Computed values

| Crystal | Symmetry | Functional | Result |
|---|---|---|---|
| Pb₅Se₄Te | #139 | BEEF-vdW | hole conductivity effective mass (directional harmonic mean) 0.166 mₑ |
| CdPb₄Se₂Te₃ | #160 | LDA | hole conductivity effective mass (directional harmonic mean) 0.194 mₑ |
| BeCd₃SeTe₃ | #160 | r2SCAN | hole conductivity effective mass (directional harmonic mean) 0.271 mₑ |
| CdLiCsS₂ | #156 | LDA (VWN) | hole conductivity effective mass (directional harmonic mean) 0.668 mₑ |
| In₂Ni₄Ti₄SbP | #82 | r2SCAN | hole conductivity effective mass (directional harmonic mean) 0.927 mₑ |
| Ba3OSe2 | P-3m1 | PBEsol | hole conductivity effective mass (directional harmonic mean) 0.537 mₑ; G_Hill 17.74 GPa; polycrystalline Young's modulus (Hill) 47.26 GPa; elastic constant C11 62.57 GPa; elastic constant C12 44.15 GPa |
| AlGaB₃N₅ | #160 | r2SCAN | hole conductivity effective mass (directional harmonic mean) 0.950 mₑ |
| Al₂GaIn₂N₅ | #160 | PBEsol | hole conductivity effective mass (directional harmonic mean) 0.390 mₑ; G_Hill 78.80 GPa; polycrystalline Young's modulus (Hill) 204.1 GPa; elastic constant C11 287.5 GPa; elastic constant C12 104.1 GPa |